Computed values

HSE06@PBE gives a sheet of In5GaTe3Se3 (remark: doubtful) a CBM depth below vacuum of 3.89 eV.

HSE06 predicts that a free-standing 2D crystal of Bi2GeTe4 (space group #166) (2-layer-thick film) has a CBM depth below vacuum of 4.16 eV.

PBE predicts that the (100) surface of Cu2CoO3 (space group Pmmn) (7.6 Å film) (remark: not the ground state) has a specific surface energy of 0.54 J/m2.

r²SCAN predicts that a neutral native Sn interstitial in CSn (space group #186) (36-atom simulation cell, Sn-rich chemical potentials) has a defect formation energy of 8.24 eV.